DFT results

InGaZnO4 [P2/m], F_{O}–N_{O} center, Ga and Zn ordered in rows, charge +1, spin 1/2, on the O site with 2 Ga and 2 Zn at a mean 2.03 Å and the O site with 3 In and 1 Zn at a mean 2.12 Å, about Cs symmetry, nucleus: O with 1 Ga at 1.96 Å and 3 In at 2.19 to 2.24 Å, 2.81 Å from the atom with the most spin, mean of 2 alike by PBEsol on HSE06 geometries => ¹⁷O isotropic hyperfine coupling constant -5.00 MHz, anisotropic ¹⁷O hyperfine coupling constant b (A∥ = a + 2b) -5.92 MHz, ¹⁷O quadrupole coupling constant -1.33 MHz, net spin within the atom's Voronoi cell 0.034 electrons
reaction 2 NiCp2(g) + Si3H8(g) → Ni2Si(s) + 2 cyclo[CH(SiH3)CHCHCHCH](g) + 2 CpH(g) by CCSD(T) with measured sublimation enthalpies and rev-vdW-DF2's formation energy of the solid => reaction enthalpy at 298 K -2.46 eV
In(OH)3(g) dissociating to In(OH)2(g) and OH(g) by ωB97M-V//ωB97X-D3(BJ) (remark: not checked against measurements) => bond dissociation energy (BDE) at 0 K 3.52 eV
diamond cubic Si [Fd-3m], Ga on Si's site next to a vacancy of Si, charge 0, spin 1/2, about Cs symmetry, nucleus: Si with 3 Si at 2.37 to 2.44 Å, 3.73 Å from the atom with the most spin, mean of 2 alike by HSE06 hybrid DFT (remark: the isotropic part lacks core polarization) => A_iso(²⁹Si) -58.1 MHz, axial component b of the ²⁹Si hyperfine tensor (A∥ = a + 2b) -4.01 MHz
gaseous CuBr, name: copper monobromide by ωB97M-V without VV10//ωB97X-D3(BJ) => net dipole moment 5.03 D
face-centred cubic iridium (111) surface carrying one fluorine adatom per surface cell, surface area per cell: 102 Å² by r2SCAN meta-GGA (remark: not checked against measurements) => share of surface-reflected electrons that conserve k∥ 0.83, interband reflection fraction for electrons 0.42
gaseous LuBr2, name: lutetium dibromide by ωB97M-V//ωB97X-D3(BJ) => Lu 6s weight in the hole orbital created by vertical ionization 65 %, Lu 5d weight in the hole orbital created by vertical ionization 14 %, Br 4p weight in the hole orbital created by vertical ionization 5 %, weight of the vertical-ionisation hole orbital outside the span of the occupied free-atom shells 15 %, r_rms (ionized orbital, vertical ionization) 1.9 angstrom
SiPh(OMe)3 adsorbed on bare Co(0001), coverage 0.68 per nm², intact by r2SCAN+rVV10 (remark: this method missed its lab check) => adsorption energy E_ads (negative = exothermic) -2.85 eV
gas-phase reaction Hf(NMe2)3(NEtMe) → HfH(NMe2)3 + MeN=CHMe by CCSD(T)//PBE0-D3(BJ) (remark: not checked against measurements) => ΔH_298K for the reaction 175.7 kJ/mol
OH-terminated amorphous SiO2 (4.1 OH nm⁻²), reaction O-H* + HfI4 → O-HfI3* + HI at a full inhibitor layer of (dimethylamino)trimethylsilane (bound by SiMe3(NMe2) + H* → SiC3H9* + C2H7N; 2.8 per nm²), 1.45 nm² periodic slab, gas held at 10 Pa by transition-state theory on ωB97M-V//r2SCAN+rVV10 (remark: not checked against measurements; an unconfirmed saddle; one patch of a glass that a learned potential made; the slab has a lower form; with estimated vibrations) => log10(net TOF / s⁻¹) at 150 °C, without competing reactions -15.7, log10(net TOF / s⁻¹) at 250 °C, without competing reactions -12.9, log10(net TOF / s⁻¹) at 350 °C, without competing reactions -11.0
the reaction CH2C(CH2)CHO* → CH2C(CH2)CO* + H* on Ru(10-11) by optB88-vdW//rev-vdW-DF2 (remark: the same calculation in rev-vdW-DF2 missed its lab check) => activation energy from the adsorbed reactant 0.50 eV
Cu2O(100) with bridging OH at an areal density of 5.6/nm², standing in for copper's native oxide, reaction O-H* + MoF6 → O-MoF5* + HF, 1.43 nm² periodic slab model by rev-vdW-DF2//r2SCAN+rVV10 (remark: r2SCAN+rVV10 missed its lab check on barriers; a spin crossing wasn't calculated) => apparent activation energy relative to the separated reactants -0.46 eV
cubic BAs [F-43m], H_{i}, lowest-energy state along the hop path by HSE06 hybrid DFT (remark: not checked against measurements) => relaxation volume ΔV_rel of the -1 charge state, Fermi energy at the valence band edge 6.4 Å³, relaxation volume in charge state -1 with the Fermi level at the conduction band minimum 7.5 Å³
an isolated pair of neutral Ar and Hg atoms, lowest electronic state found, relative to the separate atoms by scalar-relativistic MP2 (remark: not checked against measurements) => V(r = 0.45 Å) 2772.8 eV, V(r = 0.5 Å) 2018.1 eV, V(r = 0.6 Å) 1144.1 eV, V(r = 0.7 Å) 678.5 eV, V(r = 0.8 Å) 408.6 eV, V(r = 0.9 Å) 253.4 eV
the reaction CH3N(CH)CH3* → N(CH3)2* + CH* on Al-terminated Al3Ti(110) by rev-vdW-DF2 => C-N bond length in the transition state (breaking bond) 2.10 angstrom, ν_imag of the transition state (magnitude, slab frozen) 339 1/cm, Bader charge on the adsorbate in the transition state (net) -1.85 e, ΔZPE‡ (forward) -0.09 eV
β-Si3N4, Re_{Si}, spin state with total moment 1 μB for defect charge +2 and 2 μB for defect charge +1 by r2SCAN meta-GGA => offset ΔQ of the potential energy curve minima for charge states +2 and +1 1.93 amu^½ Å, max. atomic displacement, +2/+1 0.12 angstrom
gas-phase dissociative ionization e⁻ + Hf(NMe2)(OH)2 → Hf(NMe2)(OH) + OH⁺ + 2 e⁻ by r2SCAN-D4//ωB97X-D3(BJ) (remark: not checked against measurements) => thermochemical reaction threshold ΔE(0 K) 18.85 eV
gaseous MoBr, name: molybdenum monobromide by r2SCAN-D4//ωB97X-D3(BJ) (remark: not checked against measurements) => vertical EA 1.13 eV, EA_ad 1.31 eV, vertical detachment energy (VDE) of the anion 1.48 eV
monoclinic HfO2 [P21/c], F_{O}–H_{i} center, O site type: 3 × Hf at mean 2.08 Å, spin polarization 0 μB at q = +2 and 1 μB at q = +1 by HISS (remark: one charge is never the lowest (negative U); the pair isn't bound at some charges; from an extrapolated curve; such barriers missed their lab check, and real ones can be far lower) => classical electron capture barrier at charge +2 from the configuration coordinate diagram 0.07 eV, Marcus electron-capture barrier, q = +2 0.08 eV
wurtzite AlN, As_{N}, 1 × 10^20 defects per cm^3, each with charge +2 and 2 unpaired electrons, no scattering by free carriers, mean over crystal directions by HSE06 (partly with r2SCAN force constants) + T-matrix and Boltzmann transport (remark: the same calculation in r2SCAN missed its lab check on dopants that give free carriers; the defect's scattering is probably a little low; leaves out scattering by the defect's spin or reorientation; rough, as its electronic state depends on the k-points) => κ_L (300 K, defect IFC perturbation only) 86.6 W/(m K)
clean Si-Co-Si trilayer-terminated CoSi2(111), surface Co atom (bonded to 7 Si, and to B of the adsorbate; 0.4 Å below the adsorbate-free surface's top heavy atom) beside reacted BF3 (split into BF2 (on Co) and F (on Si)), surface coverage 0.91 nm⁻² by RPBE ΔSCF on r2SCAN+rVV10 geometries (remark: its lab check passed, but had no case like this; its calibration, in a metal, may not carry over; other products may be lower) => E_B(Co 2p3/2) (E_F = 0, calibrated to one experimental line) 778.63 eV
wurtzite-phase ZnO in which selenium occupies 4.17% of the anion positions, single-domain configuration, supercell of Zn48O46Se2, σ_ij = 0 for all components by HSE06 hybrid DFT (remark: not checked against measurements) => piezoelectric tensor element e33 1.13 C/m2, piezoelectric tensor element e31 -0.52 C/m2, piezoelectric tensor element e15 -0.42 C/m2, piezoelectric stress constant e31,f of a clamped thin film -1.04 C/m2
otherwise hydrogen-covered germanium (001)-(2×1) surface, reaction Ge2H6(g) → GeH3* + GeH3* (dissociative adsorption; GeH3 goes to the Sn atom and GeH3 to the Ge atom) at the two atoms of one dimer (bare Ge and bare Sn), 2.56 nm² simulation cell by HSE06-D3(BJ)//r2SCAN+rVV10 with a ωB97M-V cluster correction (remark: not checked against measurements) => adsorption energy prior to reaction, negative for binding -0.67 eV
In (single atom) / free-standing pristine 1L 1T-HfSe2, as adsorbed by r2SCAN+rVV10 (remark: this method missed its lab check) => out-of-plane distance from the centre plane of the sheet 3.59 angstrom